1. cubic GaSb, H–Zn defect pair (Hᵢ–Zn_Ga), charge 0, C3v symmetry: r2SCAN H–Sb bond length at the defect (64-site supercell, single k-point) 1.737 Å, net integrated spin magnetization 0 μB